Relaxed structures from a DFT study of Ti on Ga's site at the As core of the Lomer edge dislocation in GaAs (F-43m)

They can include metastable forms and reference structures, such as a clean host or a free molecule. Learned potentials proposed many of the starting structures, and made any amorphous part.

The defect in the dipole's cell (As280Ga279Ti, charge -1, net moment 2 μB), relaxed in r2SCAN:
560
Lattice="19.9079 -20.1493 -2.0116 19.9108 20.1493 1.9971 0 0 16.0337" pbc="T T T"
Ga 19.958 -18.001 -0.008
As 22.051 -16.563 -0.009
As 18.085 -16.504 -0.008
Ga 24.436 -12.282 -0.01
Ga 20.445 -12.247 -0.008
Ga 16.546 -12.145 -0.006
Ga 12.631 -11.984 -0.005
As 26.512 -10.884 -0.01
As 18.532 -10.756 -0.007
As 22.456 -10.811 -0.009
As 10.615 -10.678 -0.004
As 14.638 -10.682 -0.006
Ga 8.633 -6.678 -0.003
Ga 12.598 -6.677 -0.005
Ga 16.498 -6.566 -0.006
Ga 20.37 -6.476 -0.009
Ga 24.389 -6.463 -0.009
Ga 28.496 -6.379 -0.027
Ga 32.554 -6.379 -0.029
As 10.615 -5.365 -0.004
As 6.728 -5.226 -0.003
As 14.503 -5.227 -0.005
As 18.354 -5.039 -0.007
As 22.317 -5.028 -0.008
As 26.362 -4.975 -0.003
As 34.688 -4.975 -0.005
As 30.525 -4.881 0.007
Ga 9.399 -1.24 -0.004
Ga 11.833 -1.24 -0.004
Ga 5.558 -0.823 -0.002
Ga 15.673 -0.822 -0.007
Ga 1.55 -0.741 -0.002
Ga 19.682 -0.741 -0.008
Ga 23.711 -0.696 -0.01
Ga 37.34 -0.696 -0.015
Ga 27.749 -0.61 -0.002
Ga 33.302 -0.608 -0.004
As 19.568 -19.4 1.998
Ga 18.298 -15.091 1.998
Ga 22.263 -15.14 1.996
As 20.334 -13.67 1.997
As 24.349 -13.737 1.995
As 16.476 -13.522 1.998
Ga 18.532 -9.362 1.997
Ga 22.461 -9.363 1.995
Ga 26.511 -9.387 1.993
Ga 30.525 -9.393 1.993
Ga 10.615 -9.335 2
Ga 14.627 -9.336 1.998
As 8.606 -8.02 2.001
As 12.624 -8.02 1.999
As 16.578 -7.936 1.998
As 20.472 -7.901 1.996
As 24.468 -7.927 1.994
As 28.512 -7.873 1.993
Ga 10.616 -4.032 2
Ga 6.848 -3.865 2.001
Ga 14.385 -3.865 1.999
Ga 18.152 -3.626 1.997
Ga 22.11 -3.595 1.995
Ga 26.187 -3.493 1.993
Ga 34.864 -3.493 1.991
Ti 30.527 -3.219 1.993
As 8.793 -2.514 2
As 12.439 -2.515 2
As 5.127 -2.214 2.002
As 16.105 -2.214 1.998
As 20.033 -2.146 1.997
As 24.022 -2.115 1.995
As 37.028 -2.114 1.99
As 28.126 -1.973 1.994
As 32.926 -1.972 1.991
Ga 8.186 1.91 2.002
Ga 13.046 1.91 1.999
Ga 4.06 2.099 2.003
Ga 17.173 2.1 1.997
Ga 21.183 2.149 1.996
Ga 25.113 2.216 1.995
Ga 35.939 2.217 1.99
Ga 28.796 2.667 1.994
Ga 32.255 2.666 1.992
As 10.616 3.108 2
As 6.245 3.468 2.002
As 14.988 3.468 1.999
As 19.09 3.586 1.997
As 23.056 3.645 1.996
As 26.772 3.926 1.994
As 34.278 3.926 1.992
As 30.525 4.27 1.992
Ga 8.603 7.721 2
Ga 12.631 7.721 1.999
Ga 16.706 7.867 1.998
Ga 20.697 7.902 1.997
Ga 24.595 8.005 1.995
Ga 28.51 8.165 1.994
As 10.617 9.243 2.001
As 14.629 9.265 1.999
As 18.685 9.338 1.998
As 22.609 9.394 1.995
As 26.503 9.467 1.994
Ga 24.644 13.583 1.994
Ga 16.754 13.687 1.999
Ga 20.772 13.673 1.996
As 18.825 15.121 1.998
As 22.788 15.11 1.996
Ga 19.957 -18.002 4.002
As 22.049 -16.564 4
As 18.085 -16.503 4.005
Ga 24.436 -12.282 3.999
Ga 20.445 -12.247 4.001
Ga 16.545 -12.145 4.002
Ga 12.63 -11.983 4.003
As 26.512 -10.884 3.997
As 18.532 -10.756 4.002
As 22.456 -10.811 3.999
As 10.615 -10.677 4.004
As 14.638 -10.682 4.003
Ga 8.633 -6.678 4.005
Ga 12.598 -6.677 4.003
Ga 16.498 -6.566 4.003
Ga 20.37 -6.476 4
Ga 24.389 -6.462 3.997
Ga 28.494 -6.38 4.014
Ga 32.555 -6.379 4.012
As 10.615 -5.365 4.004
As 6.728 -5.226 4.005
As 14.503 -5.227 4.003
As 18.354 -5.039 4.001
As 22.317 -5.028 3.999
As 26.362 -4.974 3.99
As 34.688 -4.974 3.987
As 30.525 -4.883 3.977
Ga 9.399 -1.24 4.004
Ga 11.833 -1.24 4.005
Ga 5.558 -0.823 4.007
Ga 15.673 -0.822 4.002
Ga 1.55 -0.741 4.008
Ga 19.682 -0.741 4.002
Ga 23.71 -0.696 4
Ga 37.341 -0.696 3.995
Ga 27.747 -0.609 3.988
Ga 33.303 -0.608 3.986
As 7.753 0.529 4.006
As 13.478 0.529 4.003
As 3.685 0.696 4.008
As 17.547 0.696 4.001
As 21.572 0.749 4.001
As 25.586 0.841 4.01
As 35.466 0.842 4.004
As 29.276 1.325 3.997
As 31.773 1.325 3.996
Ga 10.617 4.636 4.005
Ga 6.406 4.912 4.006
Ga 14.827 4.911 4.003
Ga 18.879 5.01 4.002
Ga 22.844 5.058 4.002
Ga 26.679 5.299 3.998
Ga 34.372 5.299 3.995
Ga 30.526 5.57 3.996
As 8.583 6.215 4.005
As 12.65 6.215 4.004
As 16.791 6.413 4.003
As 20.807 6.48 4.001
As 24.665 6.628 3.999
As 28.516 6.832 3.998
As 32.535 6.832 3.996
Ga 14.632 10.762 4.003
Ga 18.681 10.786 4.002
Ga 22.609 10.788 4
Ga 26.514 10.813 3.999
As 16.674 12.222 4.002
As 20.669 12.249 4.001
As 24.563 12.214 3.999
As 12.629 12.276 4.003
Ga 22.991 16.523 4
Ga 19.033 16.555 4.002
As 21.109 18.003 4
As 19.556 -19.404 6.005
Ga 18.298 -15.091 6.008
Ga 22.261 -15.141 6.005
As 20.333 -13.669 6.006
As 24.349 -13.737 6.003
As 16.475 -13.522 6.007
Ga 18.532 -9.362 6.006
Ga 22.459 -9.364 6.003
Ga 26.501 -9.399 6.007
Ga 10.615 -9.335 6.008
Ga 14.627 -9.336 6.007
As 8.606 -8.02 6.009
As 12.624 -8.019 6.007
As 16.578 -7.936 6.007
As 20.471 -7.901 6.005
As 24.466 -7.929 6.001
As 28.504 -7.89 6.007
Ga 10.616 -4.032 6.008
Ga 6.845 -3.865 6.009
Ga 14.387 -3.865 6.008
Ga 18.16 -3.626 6.005
Ga 22.131 -3.596 6.002
Ga 26.226 -3.521 5.993
Ga 34.826 -3.522 5.99
Ga 30.524 -3.41 5.974
As 8.792 -2.514 6.008
As 12.44 -2.516 6.009
As 5.122 -2.215 6.011
As 16.109 -2.215 6.006
As 20.046 -2.148 6.004
As 24.056 -2.117 6.001
As 36.994 -2.117 5.996
As 28.216 -2.021 5.988
As 32.835 -2.021 5.986
Ga 8.186 1.91 6.01
Ga 13.047 1.91 6.007
Ga 4.059 2.099 6.013
Ga 17.175 2.099 6.006
Ga 21.185 2.148 6.006
Ga 25.112 2.216 6.013
Ga 35.94 2.217 6.007
Ga 28.793 2.672 5.992
Ga 32.257 2.672 5.991
As 10.616 3.107 6.009
As 6.244 3.468 6.01
As 14.989 3.468 6.007
As 19.092 3.586 6.006
As 23.056 3.646 6.009
As 26.77 3.928 6.003
As 34.281 3.928 6.001
As 30.525 4.272 6.001
Ga 8.602 7.722 6.01
Ga 12.631 7.722 6.008
Ga 16.706 7.867 6.007
Ga 20.697 7.902 6.006
Ga 24.595 8.005 6.003
Ga 28.511 8.166 6.002
As 10.617 9.243 6.007
As 14.629 9.266 6.007
As 18.685 9.338 6.006
As 22.609 9.394 6.004
As 26.503 9.467 6.003
Ga 24.644 13.583 6.003
Ga 16.753 13.687 6.006
Ga 20.772 13.673 6.006
As 18.824 15.121 6.004
As 22.788 15.11 6.004
Ga 19.951 -18.004 8.009
As 22.045 -16.566 8.008
As 18.075 -16.51 8.009
Ga 24.433 -12.286 8.009
Ga 20.445 -12.247 8.009
Ga 16.545 -12.144 8.011
Ga 12.63 -11.982 8.012
As 26.509 -10.89 8.009
As 18.532 -10.756 8.01
As 22.456 -10.811 8.007
As 10.615 -10.676 8.013
As 14.637 -10.681 8.011
Ga 8.633 -6.678 8.014
Ga 12.598 -6.677 8.012
Ga 16.499 -6.566 8.011
Ga 20.371 -6.476 8.008
Ga 24.384 -6.468 8.005
Ga 28.472 -6.383 8.004
Ga 32.579 -6.383 8.003
As 10.615 -5.365 8.013
As 6.727 -5.226 8.014
As 14.504 -5.227 8.012
As 18.356 -5.039 8.009
As 22.32 -5.028 8.007
As 26.359 -4.975 8.003
As 34.691 -4.975 8.001
As 30.525 -4.857 8.01
Ga 9.399 -1.24 8.012
Ga 11.833 -1.24 8.013
Ga 5.553 -0.823 8.015
Ga 15.678 -0.823 8.01
Ga 1.54 -0.743 8.015
Ga 19.692 -0.743 8.009
Ga 23.729 -0.7 8.006
Ga 37.321 -0.7 8.001
Ga 27.82 -0.632 7.996
Ga 33.23 -0.631 7.993
As 7.751 0.528 8.014
As 13.481 0.528 8.011
As 3.679 0.694 8.016
As 17.553 0.695 8.009
As 21.584 0.745 8.008
As 25.62 0.82 8.008
As 35.432 0.821 8.002
As 29.28 1.339 8.003
As 31.769 1.339 8.002
Ga 10.617 4.634 8.013
Ga 6.405 4.911 8.015
Ga 14.828 4.91 8.011
Ga 18.88 5.009 8.01
Ga 22.844 5.058 8.012
Ga 26.68 5.301 8.006
Ga 34.371 5.3 8.004
Ga 30.526 5.57 8.005
As 8.582 6.213 8.013
As 12.65 6.213 8.012
As 16.792 6.412 8.011
As 20.808 6.48 8.011
As 24.665 6.628 8.008
As 28.517 6.833 8.007
As 32.535 6.833 8.005
Ga 10.617 10.746 8.015
Ga 14.641 10.75 8.016
Ga 18.683 10.785 8.01
Ga 22.61 10.788 8.008
Ga 26.515 10.813 8.007
As 16.676 12.22 8.009
As 20.67 12.248 8.009
As 24.564 12.214 8.007
As 12.638 12.259 8.017
Ga 22.982 16.523 8.008
Ga 19.012 16.554 8.008
As 21.096 18.001 8.008
As 19.556 -19.404 10.013
Ga 18.297 -15.092 10.01
Ga 22.26 -15.143 10.011
As 20.333 -13.67 10.011
As 24.346 -13.741 10.011
As 16.475 -13.522 10.014
Ga 18.532 -9.362 10.014
Ga 22.459 -9.366 10.012
Ga 26.502 -9.396 10.01
Ga 10.615 -9.335 10.017
Ga 14.627 -9.336 10.015
As 8.606 -8.019 10.018
As 12.624 -8.019 10.016
As 16.579 -7.935 10.015
As 20.472 -7.901 10.013
As 24.466 -7.929 10.011
As 28.511 -7.879 10.01
Ga 10.616 -4.032 10.017
Ga 6.844 -3.865 10.018
Ga 14.388 -3.865 10.016
Ga 18.162 -3.626 10.014
Ga 22.135 -3.596 10.012
Ga 26.227 -3.524 10.011
Ga 34.824 -3.524 10.008
Ga 30.525 -3.369 10.008
As 8.791 -2.514 10.017
As 12.44 -2.515 10.017
As 5.12 -2.216 10.019
As 16.111 -2.215 10.014
As 20.05 -2.149 10.013
As 24.061 -2.118 10.012
As 36.989 -2.118 10.007
As 28.224 -2.023 10.01
As 32.827 -2.023 10.008
Ga 8.184 1.909 10.018
Ga 13.049 1.909 10.015
Ga 4.055 2.098 10.02
Ga 17.178 2.098 10.013
Ga 21.19 2.145 10.013
Ga 25.126 2.203 10.012
Ga 35.925 2.204 10.007
Ga 28.792 2.672 10.01
Ga 32.258 2.672 10.009
As 10.616 3.105 10.016
As 6.241 3.466 10.018
As 14.991 3.466 10.015
As 19.096 3.584 10.013
As 23.065 3.639 10.013
As 26.77 3.929 10.011
As 34.28 3.928 10.008
As 30.525 4.271 10.009
Ga 8.602 7.717 10.018
Ga 12.632 7.717 10.017
Ga 16.709 7.863 10.017
Ga 20.697 7.903 10.014
Ga 24.596 8.005 10.012
Ga 28.511 8.167 10.011
As 10.617 9.239 10.017
As 14.632 9.259 10.018
As 18.685 9.338 10.014
As 22.609 9.394 10.012
As 26.503 9.468 10.011
Ga 24.643 13.584 10.012
Ga 16.759 13.681 10.014
Ga 20.771 13.673 10.013
As 18.822 15.122 10.013
As 22.786 15.11 10.013
Ga 19.956 -18.002 12.016
As 22.049 -16.565 12.016
As 18.084 -16.504 12.013
Ga 24.433 -12.286 12.014
Ga 20.444 -12.248 12.016
Ga 16.545 -12.145 12.019
Ga 12.63 -11.984 12.02
As 26.509 -10.89 12.012
As 18.532 -10.757 12.018
As 22.456 -10.812 12.016
As 10.615 -10.677 12.021
As 14.637 -10.682 12.019
Ga 8.633 -6.677 12.022
Ga 12.598 -6.677 12.02
Ga 16.499 -6.566 12.019
Ga 20.371 -6.476 12.017
Ga 24.384 -6.469 12.017
Ga 28.471 -6.384 12.016
Ga 32.579 -6.384 12.015
As 10.615 -5.364 12.021
As 6.727 -5.226 12.022
As 14.504 -5.227 12.02
As 18.356 -5.039 12.018
As 22.32 -5.028 12.017
As 26.359 -4.975 12.018
As 34.691 -4.975 12.016
As 30.525 -4.858 12.005
Ga 9.399 -1.24 12.021
Ga 11.833 -1.24 12.021
Ga 5.553 -0.823 12.023
Ga 15.678 -0.823 12.019
Ga 1.54 -0.743 12.024
Ga 19.692 -0.743 12.018
Ga 23.729 -0.7 12.018
Ga 37.322 -0.7 12.013
Ga 27.821 -0.632 12.025
Ga 33.23 -0.632 12.023
As 7.75 0.528 12.023
As 13.481 0.528 12.019
As 3.679 0.694 12.024
As 17.553 0.695 12.018
As 21.584 0.746 12.017
As 25.62 0.819 12.017
As 35.431 0.82 12.011
As 29.28 1.339 12.017
As 31.769 1.338 12.016
Ga 10.617 4.632 12.021
Ga 6.404 4.909 12.022
Ga 14.829 4.908 12.019
Ga 18.882 5.007 12.017
Ga 22.844 5.057 12.014
Ga 26.68 5.301 12.016
Ga 34.371 5.3 12.013
Ga 30.526 5.57 12.014
As 8.582 6.21 12.021
As 12.651 6.21 12.02
As 16.795 6.408 12.019
As 20.808 6.479 12.016
As 24.665 6.628 12.015
As 28.517 6.833 12.014
As 32.534 6.833 12.012
Ga 10.617 10.745 12.021
Ga 14.64 10.753 12.02
Ga 18.683 10.783 12.019
Ga 22.61 10.788 12.016
Ga 26.514 10.813 12.016
As 16.676 12.22 12.019
As 20.669 12.249 12.018
As 24.563 12.214 12.016
As 12.631 12.27 12.02
Ga 22.98 16.523 12.017
Ga 19.008 16.553 12.018
As 21.092 18.001 12.017
As 19.568 -19.4 14.021
Ga 18.298 -15.092 14.02
Ga 22.262 -15.141 14.02
As 20.334 -13.67 14.021
As 24.349 -13.737 14.02
As 16.476 -13.522 14.023
Ga 18.532 -9.362 14.022
Ga 22.459 -9.365 14.02
Ga 26.501 -9.399 14.014
Ga 10.615 -9.335 14.025
Ga 14.627 -9.336 14.023
As 8.606 -8.02 14.026
As 12.624 -8.02 14.024
As 16.578 -7.936 14.023
As 20.471 -7.901 14.021
As 24.466 -7.929 14.021
As 28.504 -7.89 14.014
Ga 10.616 -4.032 14.025
Ga 6.845 -3.865 14.026
Ga 14.387 -3.865 14.024
Ga 18.16 -3.626 14.022
Ga 22.131 -3.596 14.023
Ga 26.225 -3.521 14.028
Ga 34.826 -3.521 14.026
Ga 30.525 -3.414 14.041
As 8.792 -2.514 14.025
As 12.44 -2.516 14.025
As 5.122 -2.215 14.028
As 16.109 -2.215 14.023
As 20.046 -2.148 14.022
As 24.056 -2.117 14.023
As 36.995 -2.117 14.017
As 28.216 -2.022 14.032
As 32.835 -2.022 14.03
Ga 8.185 1.909 14.027
Ga 13.047 1.909 14.023
Ga 4.058 2.098 14.028
Ga 17.175 2.099 14.021
Ga 21.185 2.147 14.02
Ga 25.112 2.215 14.012
Ga 35.939 2.216 14.007
Ga 28.793 2.672 14.028
Ga 32.257 2.672 14.026
As 10.616 3.106 14.025
As 6.243 3.467 14.027
As 14.989 3.466 14.024
As 19.092 3.585 14.022
As 23.056 3.645 14.017
As 26.77 3.928 14.019
As 34.281 3.928 14.016
As 30.525 4.272 14.018
Ga 8.601 7.717 14.024
Ga 12.632 7.717 14.023
Ga 16.709 7.863 14.021
Ga 20.698 7.901 14.021
Ga 24.596 8.004 14.02
Ga 28.511 8.165 14.019
As 10.617 9.239 14.024
As 14.632 9.259 14.021
As 18.685 9.337 14.023
As 22.609 9.393 14.02
As 26.503 9.467 14.019
Ga 24.643 13.584 14.02
Ga 16.759 13.681 14.025
Ga 20.771 13.673 14.022
As 18.822 15.122 14.023
As 22.786 15.11 14.021
As 7.753 0.529 16.031
As 13.478 0.529 16.028
As 3.685 0.696 16.033
As 17.547 0.696 16.026
As 21.573 0.749 16.025
As 25.587 0.84 16.015
As 35.465 0.841 16.01
As 29.276 1.325 16.024
As 31.773 1.325 16.022
Ga 10.617 4.634 16.029
Ga 6.406 4.911 16.031
Ga 14.828 4.91 16.028
Ga 18.879 5.009 16.026
Ga 22.844 5.057 16.024
Ga 26.679 5.299 16.024
Ga 34.372 5.299 16.021
Ga 30.526 5.57 16.023
As 8.583 6.213 16.03
As 12.65 6.213 16.029
As 16.792 6.412 16.028
As 20.808 6.479 16.026
As 24.665 6.627 16.024
As 28.516 6.832 16.023
As 32.535 6.832 16.021
Ga 10.617 10.746 16.027
Ga 14.641 10.75 16.024
Ga 18.683 10.784 16.027
Ga 22.61 10.788 16.024
Ga 26.515 10.813 16.024
As 16.676 12.22 16.029
As 20.67 12.248 16.026
As 24.564 12.214 16.024
As 12.638 12.259 16.024
Ga 22.982 16.523 16.026
Ga 19.012 16.554 16.029
As 21.096 18.001 16.026
